Simulation summary

TM gives InGa₃NAs₃ (Pm) (biaxially strained by +2% in the (010) plane) a calculated band gap Eg of 0.00 eV. PBEsol predicts that NbTiFe (Imma) has an electronic density of states near the Fermi level (within about 0.2 eV) of 0.998 states/eV per atom, a DOS spin polarization near EF of -2.49 %, an isotropic shear modulus μ (Hill approximation) of 70.41 GPa, an E_VRH of 187.8 GPa, a largest atomic spin magnetic moment of 0.608 Bohr magnetons and a Poisson's ratio (Voigt–Reuss–Hill average) of 0.334. DD-RSH-CAM+SOC gives Sn₂Ta₂O₇ (C2/m) a calculated band gap Eg of 3.16 eV. PET-MAD-S 1.6 (machine-learned potential) gives CaHfSb₂ (Cm) a cell volume per atom of 28.2 Å^3/atom.